Simulation summary

formula  space group  case  method  remark  result
SiO2 on Si3N4  -  Si atom (bonded to 3 O at 1.65 to 1.68 Å and 1 Si at 2.38 Å; 1.3 Å from the defect's centre; 1.5 Å into the amorphous SiO2 from the interface) at an O vacancy (charge -1; spin moment 1 μB; 0.4 Å into the amorphous SiO2 from the interface) in a stack  PBEsol ΔSCF on HSE06 geometries  atoms' shifts narrowly missed their lab check; one small model of the interface; the mean of any spin-split line; the carrier is trapped on other atoms nearby; the frozen core made Si's shifts 12% too large in test molecules; includes this model's interface dipole  core-level Si 2p binding-energy shift (relative to the mean line inside the amorphous Si3N4 without the defect) 0.32 eV
4H-carborundum  -  Si-on-C antisite defect complexed with a F interstitial defect, 4H polytype, charge +3, on the C site with 4 Si at 1.89 Å, atom: Si with 1 F at 1.72 Å, 1 C at 1.97 Å and 3 Si at 2.17 to 2.56 Å, part of the defect  r2SCAN ΔSCF  such values missed their lab check; the frozen core may make Si's shifts 10 to 20% too large  core-level Si 2p binding-energy shift (relative to the mean over Si's sites in the perfect crystal) 1.50 eV; initial-state part of the Si 2p shift (relative to the mean over Si's sites in the perfect crystal) 1.72 eV; final-state (screening) part of the Si 2p shift (relative to the mean over Si's sites in the perfect crystal) -0.22 eV
Si₄O₅N₂ film on the Si(001) substrate  -  Si atom (bonded to 1 H at 1.49 Å, 1 O at 1.63 Å and 2 Si at 2.32 to 2.36 Å; bonded to the added H; 1.1 Å into the Si from the interface) at a regular Si-Si bond with added 2 H (charge 0; 1.0 Å into the Si from the interface) in a stack  HSE06 ΔSCF  atoms' shifts narrowly missed their lab check; one small model of the interface; a bond of the stack has broken; the frozen core made Si's shifts 12% too large in test molecules  core-level Si 2p binding-energy shift (relative to the same atom without the defect) -0.03 eV
orthorhombic-phase (100) Hf₀.₅Zr₀.₅O₂ on top of a-SiO₂  -  Si atom (bonded to 3 O at 1.62 to 2.17 Å and 1 H at 1.64 Å; bonded to the added H; 0.2 Å into the amorphous SiO2 from the interface) at an O vacancy with added 2 H (charge -2; 0.1 Å into the amorphous SiO2 from the interface) in a stack  HSE06 ΔSCF  atoms' shifts narrowly missed their lab check; one small model of the interface; the alloy is an ordered stand-in; the frozen core made Si's shifts 12% too large in test molecules  core-level Si 2p binding-energy shift (relative to the same atom without the defect) -2.40 eV
fully strained Si₀.₅Ge₀.₅ epilayer on (001)-oriented silicon  -  Si atom (bonded to 2 Si at 2.33 Å and 2 Ge at 2.38 to 2.39 Å; 2.7 Å from the defect's centre; 7.8 Å into the Si0.5Ge0.5 from the interface) at interstitial H (charge -1; 7.5 Å into the Si0.5Ge0.5 from the interface) in a stack  PBEsol ΔSCF on HSE06 geometries  atoms' shifts narrowly missed their lab check; one small model of the interface; the frozen core made Si's shifts 12% too large in test molecules  core-level Si 2p binding-energy shift (relative to the mean line inside the Si0.5Ge0.5 without the defect) -0.35 eV; initial-state part of the Si 2p shift (relative to the mean line inside the Si0.5Ge0.5 without the defect) -0.32 eV; final-state (screening) part of the Si 2p shift (relative to the mean line inside the Si0.5Ge0.5 without the defect) -0.03 eV
SiO2 on 4H-SiC(11-20)  -  Si atom (bonded to 2 O at 1.62 to 1.63 Å and 2 C at 1.79 to 1.89 Å; 2.4 Å from the defect's centre; 0.1 Å into the amorphous SiO2 from the interface) at N on C's site with added H (charge 0; 2.1 Å into the 4H-SiC from the interface) in a stack  HSE06 ΔSCF  atoms' shifts narrowly missed their lab check; one small model of the interface; the frozen core made Si's shifts 12% too large in test molecules  core-level Si 2p binding-energy shift (relative to the same atom without the defect) 0.41 eV
SiO2 on Si(001)  -  Si atom (bonded to 1 P at 2.29 Å and 3 Si at 2.34 to 2.41 Å; bonded to the added P; 1.9 Å into the Si from the interface) at a Si dangling bond (backed by three Si, a model of the Pb1 centre) with P in place of the Si (charge 0; 0.6 Å into the Si from the interface) in a stack  r2SCAN ΔSCF on HSE06 geometries  atoms' shifts narrowly missed their lab check; one small model of the interface; the frozen core made Si's shifts 12% too large in test molecules  core-level Si 2p binding-energy shift (relative to the mean line inside the Si without the defect) 0.31 eV
hafnium zirconate (HfZrO₄)  Pc  N-on-O substitution complexed with a Si-on-Hf substitution, polar orthorhombic phase, Hf and Zr in alternate (001) planes, charge +3, on the O site with 2 Hf at 2.04 to 2.13 Å and 1 Zr at 2.17 Å, atom: Si with 4 O at 1.69 to 1.80 Å and 1 N at 1.81 Å, part of the defect  PBEsol ΔSCF on r2SCAN geometries  such values missed their lab check; the frozen core may make Si's shifts 10 to 20% too large  core-level Si 2p binding-energy shift (relative to Si on Hf's site at charge 0) 0.22 eV
Hf₀.₅Zr₀.₅O₂ on SiO₂/Si(001)  -  Si atom (bonded to 3 O at 1.62 to 1.66 Å and 1 Si at 2.49 Å; 1.5 Å from the defect's centre; 0.5 Å into the amorphous SiO2 from the SiO2/Hf0.5Zr0.5O2 interface nearest the channel's lower face) at an O vacancy (charge 0; 1.7 Å into the amorphous SiO2 from the SiO2/Hf0.5Zr0.5O2 interface nearest the channel's lower face) in a stack  HSE06 ΔSCF  atoms' shifts narrowly missed their lab check; one small model of the interface; the frozen core made Si's shifts 12% too large in test molecules; includes this model's interface dipole  core-level Si 2p binding-energy shift (relative to the mean line inside the Si without the defect) 3.04 eV
HfO₂/SiO₂ on strained Si₀.₇₅Ge₀.₂₅(001) with the in-plane lattice constant of Si  -  Si atom (bonded to 1 F at 1.68 Å, 1 O at 1.69 Å, 2 Si at 2.47 to 2.61 Å and 1 Ge at 2.47 Å; bonded to the added F; 0.1 Å into the amorphous SiO2 from the Si0.75Ge0.25/SiO2 interface at the channel's upper face) at an O vacancy with added F (charge -1; 0.6 Å into the amorphous SiO2 from the Si0.75Ge0.25/SiO2 interface at the channel's upper face) in a stack  r2SCAN ΔSCF on HSE06 geometries  atoms' shifts narrowly missed their lab check; one small model of the interface; the alloy is an ordered stand-in; the frozen core made Si's shifts 12% too large in test molecules; includes this model's interface dipole  core-level Si 2p binding-energy shift (relative to the mean line inside the Si0.75Ge0.25 without the defect) 1.35 eV
SiO₂/GaN structure with polar interfaces  -  Si atom (bonded to 4 O at 1.58 to 1.69 Å; 2.3 Å from the defect's centre; 2.4 Å into the amorphous SiO2 from the interface at the N face (000-1) of GaN) at interstitial H (charge +1; 3.4 Å into the amorphous SiO2 from the interface at the N face (000-1) of GaN) in a stack  r2SCAN ΔSCF on HSE06 geometries  atoms' shifts narrowly missed their lab check; one small model of the interface; the frozen core made Si's shifts 12% too large in test molecules  core-level Si 2p binding-energy shift (relative to the same atom without the defect) 1.66 eV
HfO₂/SiO₂ on strained Si₀.₅Ge₀.₅(001) with the in-plane lattice constant of Si  -  Si atom (bonded to 1 O at 1.68 Å, 2 Si at 2.39 to 2.48 Å and 1 Ge at 2.47 Å; 1.3 Å from the defect's centre; 0.3 Å into the Si0.5Ge0.5 from the Si0.5Ge0.5/SiO2 interface at the channel's upper face) at an O vacancy (charge 0; 0.1 Å into the amorphous SiO2 from the Si0.5Ge0.5/SiO2 interface at the channel's upper face) in a stack  HSE06 ΔSCF  atoms' shifts narrowly missed their lab check; one small model of the interface; the alloy is an ordered stand-in; the frozen core made Si's shifts 12% too large in test molecules  core-level Si 2p binding-energy shift (relative to the same atom without the defect) -0.67 eV